Calculated properties

r2SCAN-L gives Ba3Ga5 [P6_3/mmc] a DOS within ~0.4 eV of EF of 0.443 states/eV per atom.
HSE06 gives CaRuNiSi2 [I-4m2] a DOS within ~0.4 eV of EF of 0.267 states/eV per atom.
PBEsol gives a neutral Ta vacancy in TaW5Mo2 [I4/mmm] (32-atom cell) a DOS within ~0.4 eV of EF of 0.530 states/eV per atom.
LDA predicts that Ti3AgCu4 [Pmm2] has a DOS within ~0.4 eV of EF of 0.833 states/eV per atom.